Computed values

We ran r2SCAN+rVV10 on Sb_Nb in Nb (1 in 54) (remark: doubtful) and found that its energy of substitution is -1.1 eV.
When Zr_Bi in YTl2BiS4 (No. 10) (1 in 4) is calculated with WC (remark: doubtful: it includes the strain energy of another functional's geometry), the energy of substitution is -2.8 eV.
We ran HSE on Te_Br in Tl2PdCl3Br (No. 38) (1 in 4) (remark: doubtful: it includes the strain energy of another functional's geometry) and found that its energy of substitution is 1.9 eV.
When Ge_S (site 3 of 4) in 6R-TaS2 (1 in 16) is calculated with HSE06+D3(BJ), the energy of substitution is 3.4 eV.
When In_Si (site 6 of 6) in PdSi3P2 (No. 1) (1 in 18) is calculated with TM, the energy of substitution is 1.2 eV.
We ran rev-vdW-DF2 on Sb_Te (site 3 of 3) in ordered PtSe1.4Te0.6 (No. 1) (1 in 6) (remark: doubtful: it includes the strain energy of another functional's geometry) and found that its energy of substitution is 0.0 eV.
When Sb_Mg (site 1 of 2) in ordered Mg0.75Cd0.25O (No. 31) (1 in 12) is calculated with PET-OMat-S+D3(BJ) (machine-learned potential), the energy of substitution is 4.8 eV.
We ran HSE06+D3(BJ) on P_S in LuSBr (No. 59) (1 in 8) (remark: doubtful: it includes the strain energy of another functional's geometry) and found that its energy of substitution is 3.7 eV.
When As substituting for S (site 2 of 3) in a sheet of HfPt2S3Se3 (1 in 9) is calculated with DFT-LDA (remark: doubtful: it includes the strain energy of another functional's geometry), the energy of substitution is 0.8 eV.
We ran WC on Ta_Nb (site 1 of 3) in Nb3MoAl2C2 (No. 156) (1 in 12) (remark: doubtful: it includes the strain energy of another functional's geometry) and found that its energy of substitution is 0.0 eV.
We ran GGA-PBEsol on Se_Te (5-fold site) in Ge2SbTe4 (No. 2) (1 in 20) and found that its energy of substitution is -0.2 eV.
When Si_In (site 1 of 8) in ordered InP0.5As0.5 (No. 8) (1 in 16) is calculated with GGA-PBEsol (remark: doubtful: it relaxed to a cell whose proportions differ from the given one's by over 8%), the energy of substitution is 0.9 eV.
We ran SevenNet-l3i5 (machine-learned potential) on Pd_Ge (site 2 of 2) in 4H-Ge (No. 194) (1 in 32) and found that its energy of substitution is 0.7 eV.
When Er_Pt in Cu3Au-type PtCu3 (1 in 8) is calculated with MACE-MPA-0 (machine-learned potential), the energy of substitution is 0.4 eV.
When Sn substituting for Cu (site 1 of 2) in Cu3PS4 (Pmn21) (1 in 12) is calculated with vdW-DF-C09 (remark: doubtful: it includes the strain energy of another functional's geometry), the energy of substitution is 1.4 eV.
When As_O (site 3 of 3) in Ba2WO3F4 (No. 9) (1 in 12) is calculated with r2SCAN+D3(BJ), the energy of substitution is 7.4 eV.
We ran AM05 on Hf substituting for Zr (6-fold site) in ZrWC2 (P3) (1 in 9) (remark: doubtful: it includes the strain energy of another functional's geometry) and found that its energy of substitution is -0.2 eV.
When Sn_Ge in GdCuGe (No. 194) (1 in 8) is calculated with r²SCAN (remark: doubtful: it includes the strain energy of another functional's geometry), the energy of substitution is 0.6 eV.
When Ga_Ge (6-fold site) in Ni3Ge2 (No. 13) (1 in 12) is calculated with MS-PBEl (remark: doubtful: it includes the strain energy of another functional's geometry), the energy of substitution is -0.2 eV.
When Ga substituting for Nb in Nb2O5 (P-1) (1 in 8) is calculated with r²SCAN, the energy of substitution is 7.5 eV.
We ran PET-OMAD-S (machine-learned potential) on P_Te in Ir2AuTe4 (No. 227) (1 in 32) and found that its energy of substitution is 0.2 eV.
When Ge_B (next to 1 F and 3 O) in BiB2O4F (No. 145) (1 in 6) is calculated with r²SCAN (remark: doubtful: the cell isn't fully relaxed), the energy of substitution is 4.5 eV.
When Ge substituting for B in GaBNP (Pmc21) (1 in 8) is calculated with r²SCAN, the energy of substitution is 2.1 eV.
When Hf_Bi in rhombohedral Bi2Se3 (1 in 14) is calculated with r2SCAN+rVV10, the energy of substitution is -2.2 eV.
When Ga_W in hP12-WB2 (No. 194) (1 in 16) is calculated with SOGGA11 (remark: doubtful: it includes the strain energy of another functional's geometry), the energy of substitution is 2.7 eV.
We ran GGA-PBEsol on Te_P in ZrIrP (No. 62) (1 in 8) and found that its energy of substitution is 2.9 eV.
When Au_Mo in Cr3Si-type Mo3Sn (1 in 24) is calculated with r2SCAN+D3(BJ)-ATM+SOC, the energy of substitution is 1.8 eV.
When Nb substituting for Hf in Hf2Ge (I4/mcm) (1 in 16) is calculated with r2SCAN+SOC (remark: doubtful: it includes the strain energy of another functional's geometry), the energy of substitution is 0.3 eV.
When S substituting for Se in Cu2CdSiSe4 (I-42m) (1 in 16) is calculated with r²SCAN, the energy of substitution is -0.3 eV.
We ran SevenNet-0 (machine-learned potential) on Sn_Ga in ordered CuGa0.5Al0.5O2 (No. 164) (1 in 4) and found that its energy of substitution is 1.8 eV.
When Cu_Pd in delta-Pd2Al3 (1 in 18) is calculated with r²SCAN, the energy of substitution is 1.4 eV.
When Au substituting for W in WAlO4 (Cmmm) (1 in 4) is calculated with r2SCAN-L (remark: doubtful: it includes the strain energy of another functional's geometry), the energy of substitution is 6.3 eV.